Simulation summary

## LiAlSnPbO₆ (R3)
mBEEF results
E_form: -2.03 eV/atom

## Lu₂Hf₂O₇ (C2/m)
MACE-MPA-0 (machine-learned potential) results
E_form: -3.72 eV/atom

## ordered Ba₀.₅Ca₀.₅AgAs (P3̄m1)
GGA-PBEsol results
E_form: -0.78 eV/atom

## Ta₂O₅ (Cmmm), initial space group P2/m
GGA-PBEsol results
E_form: -2.90 eV/atom
experimental value: Ta2O5 (phase not stated): formation enthalpy = -2047 kJ/mol (298 K)

## Li3AsSe4 (P-43m)
MACE-MPA-0 (machine-learned potential) results
E_form: -0.68 eV/atom

## Fe4IrRhSi2 (P-4m2)
r²SCAN results
E_form: -0.39 eV/atom

## ordered In₀.₅Ga₀.₅P₀.₇₅Sb₀.₂₅ (Cm)
r²SCAN results
E_form: -0.27 eV/atom

## Cu₂ZnHfS₄ (I4̄)
r²SCAN results
E_form: -0.96 eV/atom

## Zr₈V (I4/mmm)
GGA-PBEsol results
remark: not the ground state; doubtful
E_form: 0.10 eV/atom

## CrRh (Pmma)
GGA-PBEsol results
E_form: -0.09 eV/atom

## BiO2 (I41/amd)
GGA-PBEsol results
E_form: -1.03 eV/atom

## PbZn3S2Se2 (Pmm2)
r²SCAN+rVV10 results
remark: doubtful: it includes the strain energy of another functional's geometry
E_form: -0.73 eV/atom

## AgCd₂SbSe₄ (Cm)
r²SCAN results
E_form: -0.42 eV/atom

## KTmSe₂ (R3̄m)
GGA-PBEsol results
E_form: -1.58 eV/atom

## corundum-type Mg₄Ta₂O₉ (P3̄c1), P3̄c1 atomic arrangement with 50% mixed pairs
MACE-MPA-0 (machine-learned potential) results
E_form: -2.99 eV/atom

## ScZr2Au3Al3 (Amm2)
r²SCAN+SOC results
remark: doubtful: it includes the strain energy of another functional's geometry
E_form: -0.80 eV/atom

## Co₅Al (P6̄2m)
MS-PBEl results
remark: doubtful: it includes the strain energy of another functional's geometry
E_form: -0.12 eV/atom

## NbRuCoAl (F-43m)
GGA-PBEsol results
E_form: -0.47 eV/atom

## Ta₃Co₃Al₂ (R32)
LDA results
remark: doubtful: it includes the strain energy of another functional's geometry
E_form: -0.22 eV/atom

## Na₂AlVO₄ (P2/m)
r²SCAN results
remark: not the ground state
E_form: -2.60 eV/atom

## TaAu₃ (I4/mmm)
PET-OMAD-S (machine-learned potential) results
E_form: -0.05 eV/atom

## Mo8Sn (I4/mmm)
GGA-PBEsol results
E_form: 0.30 eV/atom

## CdHg3Zn4Se8 (P3m1)
r²SCAN+rVV10 results
E_form: -0.56 eV/atom

## AgGe2P3 (Imm2)
PET-OMAD-S (machine-learned potential) results
E_form: 0.00 eV/atom